DFT-r2SCAN gives ThNbO4F (Pnma) a volumetric mass density of 5.73 g/cm3, an energy relative to the most stable decomposition products of 78 meV per atom and a cohesive energy of 7.03 eV atom⁻¹.
DFT-r2SCAN gives CsBaBiThO6 (F-43m) a volumetric mass density of 7.81 g/cm3, an energy relative to the most stable decomposition products of 33 meV per atom and a cohesive energy of 5.28 eV atom⁻¹.
DFT-HSE06 gives Ba2MgBiSb (Cmc2_1) an E_form of -1.05 eV atom⁻¹.
r2SCAN+rVV10 gives Tl2SnS3 (C2/m) a calculated minimum direct band gap of 1.10 eV. Experimentally, it has a band gap of 1.44 eV (monoclinic).
DFT-r2SCAN predicts that CsMoP2Se7 (C2) has a maximum local moment m_max of 2.02 μB, a magnetisation μ_0M of 0.00 T and a min(E_non-FM) − E_FM of -28 meV per magnetic atom.
DFT-r2SCAN predicts that TiCu4Be (R3m) has a compression modulus of 159 GPa.
DFT-HSE06 predicts that Na4LiTlSe4 (I222) has an E_form of -0.99 eV atom⁻¹.
DFT-r2SCAN gives Ag2SiP2 (I-42d) a volumetric mass density of 5.53 g/cm3, an energy relative to the most stable decomposition products of -15 meV per atom and a cohesive energy of 3.55 eV atom⁻¹.
DFT-r2SCAN gives IrAu4Zn5 (P2/m) a compression modulus of 138 GPa.
r2SCAN+rVV10 predicts that Gd2O2Te (I4/mmm) has a volumetric mass density of 8.07 g/cm3, an energy relative to the most stable decomposition products of -161 meV per atom and a cohesive energy of 6.60 eV atom⁻¹.
DFT-PBE gives NaAlSn5 (P1) an E_form of -0.05 eV atom⁻¹.
G₀W₀@r2SCAN predicts that Li3TaSe4 (P-43m) (start: r²SCAN) has a lowest direct r2SCAN+G0W0 bandgap of 4.96 eV and a direct QP gap minus fundamental QP gap (G_0W_0 from r2SCAN) of 0.33 eV.
DFT-PBE predicts that Rb2CuF6 (I4/mmm) has an E_form of -1.98 eV atom⁻¹.
DFT-HSE06 predicts that GeCl2 (Pnma) has a calculated minimum direct band gap of 3.92 eV.
r2SCAN+U predicts that FeVO4·H2O (P-1) has an E_form of -1.75 eV atom⁻¹.
r2SCAN+rVV10 gives Fe3Co5 (P-4m2) an E_form of -0.09 eV atom⁻¹.
DFT-r2SCAN gives YNiIn (P-62m) a calculated band gap of 0.00 eV.
r2SCAN with independent particles and HSE06's gap gives Cs2Hg3Te4 (Pbcn) (gap: HSE06, wavelength: 589, thickness: 500) a difference in optical absorption threshold between polarizations of 0.11 eV, an abs. coeff. (589 nm) of 3.26 per μm, a maximum theoretical power conversion efficiency (PCE) of a solar absorber layer 500 nm thick of 23.3 % and an IPA optical dielectric constant of 7.45.
DFT-r2SCAN gives TmMg5Tl3 (Amm2) a volumetric mass density of 7.02 g/cm3 and a DOS at the Fermi level of 0.414 per eV per atom.
DFT-r2SCAN gives Cr2AsP3 (C2/m) a mean atomic volume of 15.8 A^3/atom.
r2SCAN+U+rVV10 predicts that Rb2MoBr6 (Fm-3m) has an E_form of -1.33 eV atom⁻¹.
DFT-r2SCAN gives Bi3SbF12 (Pm) a volumetric mass density of 7.22 g/cm3, an energy relative to the most stable decomposition products of 24 meV per atom and a cohesive energy of 3.80 eV atom⁻¹.
r2SCAN+rVV10 gives CuMoI4 (Pmc2_1) a mean atomic volume of 32.4 A^3/atom.
DFT-r2SCAN gives TiFe2Al5 (I4/mmm) a net spin moment of 0.56 μ_B/atom.
DFT-r2SCAN gives Lu2Ni6Zn11 (R-3m) (NSP calculation) a mean atomic volume of 13.9 A^3/atom.
DFT-PBE gives ScCuSn (P63mc) a mean atomic volume of 19.4 A^3/atom.
DFT-r2SCAN predicts that CeRh6Sb (Fm-3m) has an E_form of -0.47 eV atom⁻¹.
DFT-r2SCAN predicts that WMo2B2 (P4/mbm) has an E_form of -0.36 eV atom⁻¹.
DFT-r2SCAN predicts that BaCdPb (P-6m2) has a shear modulus G of 19 GPa and a Young's modulus of 48 GPa.
DFT-r2SCAN predicts that Li2MgTa2O7 (Cm) has a mean atomic volume of 11.0 A^3/atom.
DFT-HSE06 predicts that IrVO4 (P2_1) has a calculated band gap of 0.51 eV.
DFT-r2SCAN gives CuMgF4 (I4_1md) a calculated band gap of 1.08 eV.